DFT results

Within B3LYP, Mg31InGe16 (space group I-43m) is found to have a volumetric mass density of 3.18 g cm⁻³ and an energy above the convex hull of competing phases of 21 meV per atom.

trigonal ordered Hg0.5Cd0.5S (space group P3m1) was studied in r2SCAN+rVV10, where its volumetric mass density equals 6.18 g cm⁻³, its energy above the convex hull of competing phases equals 25 meV per atom and its E_coh equals 2.55 eV per atom.

Within r2SCAN+U+rVV10, triclinic As1 Li1 Mn1 O5 (space group P-1) is found to have a volumetric mass density of 4.41 g cm⁻³ and an energy above the convex hull of competing phases of 40 meV per atom.

Sc5Cu2 (space group C2/c) was studied in r2SCAN meta-GGA, where its volumetric mass density equals 4.04 g cm⁻³, its energy above the convex hull of competing phases equals 42 meV per atom, its E_coh equals 4.12 eV per atom and its density of states at the Fermi level equals 0.84 per eV per atom.

cubic Cu1 S8 Zr4 (space group F-43m) was studied in r2SCAN meta-GGA, where its volumetric mass density equals 4.02 g cm⁻³, its energy above the convex hull of competing phases equals -4 meV per atom, its E_coh equals 5.52 eV per atom and its density of states at the Fermi level equals 0.28 per eV per atom.

Within r2SCANh, Ca2Pt3Si (space group R-3m) is found to have a volumetric mass density of 10.76 g cm⁻³ and an energy above the convex hull of competing phases of 2 meV per atom.

rhombohedral Cl6 Rb4 Sn1 (space group R-3c) was studied in r2SCAN+rVV10, where its volumetric mass density equals 3.14 g cm⁻³, its energy above the convex hull of competing phases equals 16 meV per atom and its E_coh equals 3.34 eV per atom.

monoclinic Bi3 O6 Sc1 (space group Cc) (no spin) was studied in r2SCAN meta-GGA, where its volumetric mass density equals 7.85 g cm⁻³ and its E_coh equals 4.64 eV per atom.

Within r2SCAN meta-GGA, cubic Ag32 Tc1 Y31 (space group Im-3m) is found to have a volumetric mass density of 6.96 g cm⁻³, an energy above the convex hull of competing phases of 30 meV per atom, an E_coh of 3.82 eV per atom and a density of states at the Fermi level of 0.62 per eV per atom.

Within r2SCAN meta-GGA, orthorhombic Cu9 Ho8 Pb7 (space group Fmm2) (no spin) is found to have a volumetric mass density of 10.73 g cm⁻³ and a density of states at the Fermi level of 0.35 per eV per atom.

Within r2SCAN meta-GGA, CaLu2ZrN4 (space group Cmmm) is found to have a volumetric mass density of 8.40 g cm⁻³, an energy above the convex hull of competing phases of 5 meV per atom and an E_coh of 6.36 eV per atom.

Within r2SCAN meta-GGA, hexagonal Hf1 Mn2 (space group P63/mmc) is found to have a volumetric mass density of 10.10 g cm⁻³, an energy above the convex hull of competing phases of 26 meV per atom, an E_coh of 4.44 eV per atom and a density of states at the Fermi level of 0.69 per eV per atom.

triclinic ordered Mg0.75Zn0.25Te (space group P1) was studied in r2SCAN+rVV10, where its volumetric mass density equals 4.20 g cm⁻³ and its E_coh equals 3.04 eV per atom.

Within r2SCAN meta-GGA, RbK3Li12Si4O16 (space group I4/m) is found to have a volumetric mass density of 2.76 g cm⁻³, an energy above the convex hull of competing phases of 7 meV per atom and an E_coh of 4.89 eV per atom.

tetragonal Be1 Te4 Zn3 (space group I-42m) was studied in r2SCAN+rVV10, where its volumetric mass density equals 5.59 g cm⁻³, its energy above the convex hull of competing phases equals 6 meV per atom and its E_coh equals 2.88 eV per atom.

Within r2SCAN+rVV10, TlY3Te2 (space group Immm) is found to have a volumetric mass density of 6.86 g cm⁻³, an energy above the convex hull of competing phases of -4 meV per atom, an E_coh of 4.66 eV per atom and a density of states at the Fermi level of 0.24 per eV per atom.

monoclinic As2 Cl1 Nd5 O10 (space group C2/m) was studied in r2SCAN+rVV10, where its volumetric mass density equals 6.23 g cm⁻³ and its energy above the convex hull of competing phases equals -20 meV per atom.

Within r2SCAN meta-GGA, rhombohedral Sr3(AsO4)2 (strontium arsenate) (space group R-3m) is found to have a volumetric mass density of 4.96 g cm⁻³, an energy above the convex hull of competing phases of -162 meV per atom and an E_coh of 5.12 eV per atom.

triclinic ordered In0.5Ga1.5O3 (space group P-1) was studied in r2SCAN meta-GGA, where its volumetric mass density equals 6.13 g cm⁻³, its energy above the convex hull of competing phases equals 12 meV per atom and its E_coh equals 4.81 eV per atom.

Within r2SCAN+rVV10, Ba4Sb3 (space group I-43d) is found to have a volumetric mass density of 5.33 g cm⁻³, an energy above the convex hull of competing phases of 31 meV per atom, an E_coh of 3.75 eV per atom and a density of states at the Fermi level of 1.10 per eV per atom.

Within r2SCAN meta-GGA, LaIr2P (space group Cmcm) is found to have a volumetric mass density of 12.50 g cm⁻³, an energy above the convex hull of competing phases of 28 meV per atom, an E_coh of 6.46 eV per atom and a density of states at the Fermi level of 0.32 per eV per atom.

Within r2SCAN+rVV10, Tl2MoI6 (space group R-3) is found to have a volumetric mass density of 6.21 g cm⁻³, an energy above the convex hull of competing phases of 16 meV per atom, an E_coh of 2.63 eV per atom and a density of states at the Fermi level of 0.51 per eV per atom.

monoclinic Cd7 Cs8 F48 In8 Mo1 (space group Cm) was studied in r2SCAN meta-GGA, where its volumetric mass density equals 4.82 g cm⁻³, its energy above the convex hull of competing phases equals 22 meV per atom, its E_coh equals 3.88 eV per atom and its density of states at the Fermi level equals 0.05 per eV per atom.

BaSn2S5 (space group Pccn) was studied in r2SCAN meta-GGA, where its volumetric mass density equals 4.27 g cm⁻³, its energy above the convex hull of competing phases equals -1 meV per atom and its E_coh equals 3.93 eV per atom. In the lab, BaSn2S5 (orthorhombic) shows a density of 4.407 g/cm³ (single crystal, X-ray diffraction).